Simulation summary

DFT (PBEsol) gives the point defect Li_Mo in A15 Mo3Ge [Pm-3n] (1 in 24) a density of states within about 0.4 eV of the Fermi energy of 0.500 states/eV per atom.
vdW-DF predicts that Nb2Co2In(100) surface [P4/mbm] (3.5 Å film) has a WF of 3.69 eV.
MACE-MPA-0+D3(BJ) (machine-learned potential) predicts that RbHgBiBr6 [P312] has a single-crystal elastic constant C44 of 4.58 GPa, a Poisson's ratio (Hill) of 0.366, a longitudinal wave speed cL in a polycrystal of 2.035 km/s, a transverse wave speed cT in a polycrystalline solid of 0.935 km/s and a ΘD (elastic) of 93.37 K.
DFT (PBEsol) gives ordered Hf0.25Zr0.5Ti0.25N(11-20) surface [P3m1] (7.7 Å film) a surface formation energy of 2.77 J/m2.
PET-MAD-S 1.6 (machine-learned potential) gives the neutral point defect Bi_i in Zr8Bi [I4/mmm] (27-atom cell, Zr-rich) a formation energy of 4.16 eV.
SevenNet-l3i5 (machine-learned potential) gives BaNiRuGe2 [I-4m2] (remark: doubtful: it relaxed to a cell whose proportions differ from the given one's by over 8%) a cell volume per atom of 21.0 Å³/atom.
HSEsol predicts that Hf substituting for Nb in TaNbMo6 [P4/mmm] (1 in 4) has a density of states within about 0.4 eV of the Fermi energy of 0.437 states/eV per atom.
TM predicts that the point defect Hg_Al in TiAl2 [I4/mmm] (1 in 18) has a density of states within about 0.4 eV of the Fermi energy of 0.638 states/eV per atom.